crystal  case  functional  remark  result
α-cristobalite SiO2(101) with 4.9 single silanols per nm²  reaction O-AlMe2* + H2O2 → O-AlMe(OOH)* + CH4 (co-reactant's ligand exchange; following O-H* + AlMe3 → O-AlMe2* + CH4; the grafted Al is bonded to one O and one OH of the surface), 1.63 nm² cell  r2SCAN+rVV10  not checked against measurements; includes a rearrangement after desorption  ΔE for desorption of the volatile product -0.18 eV
diamond(111), with one H on each top C atom  etch step (*C)3CH + O(g) → (*C)3C• + OH(g) (O• taking H), 0.88 nm² cell  HSE06-D3(BJ)//r2SCAN+rVV10 with a CCSD(T) cluster correction  not checked against measurements; other bonds change too  desorption energy of the gaseous reaction product 4.43 eV